DFT results

crystal & case & theory & remark & net Ru atom uptake per ALD cycle at 200 °C [atoms/nm²] & net Ru atom uptake per ALD cycle at 300 °C [atoms/nm²] & net Ru atom uptake per ALD cycle at 400 °C [atoms/nm²] \\
\hline
thermal ALD of Ru on Ru(0001) from Ru(acac)2(CO)2, then chd & doses: 10 Pa for 2 s then 100 Pa for 10 s, with 5 s purges, acac: acetylacetonate, chd: 1,3-cyclohexadiene & a mean-field microkinetic model on r²SCAN+rVV10//rev-vdW-DF2 (worse than guessing on published processes) & this model missed its lab check; the model has no sink for the precursor's carbon, so any that stays limits growth; no growth of Ru, with solid C favoured; that may be false, as this functional puts deposition too far uphill & 0.00 & 0.00 & 0.00 \\